First-principles data

* baddeleyite-type hafnium oxide, Ba_Hf–Nb_Hf complex, charge -2, spin 1/2, about C1 symmetry, nucleus: Nb with 7 O at 1.92 to 2.38 Å, part of the defect and with the most spin: r2SCAN on HSE06 geometries (remark: not checked against measurements) ⁹³Nb quadrupolar coupling constant (C_Q) -96.1 MHz